{"compound": "diffusion of P along the Σ9 (221)[1-10] symmetric tilt grain boundary of fcc Rh", "method": "RPBE", "remark": "the same calculation in r2SCAN missed its lab check", "migration energy of the P–vacancy pair on Rh sites along [1-10] [eV]": 0.54, "migration energy of the P–vacancy pair on Rh sites along [11-4] [eV]": 1.26, "P interstitial(cy) migration barrier along [1-10] [eV]": 0.69}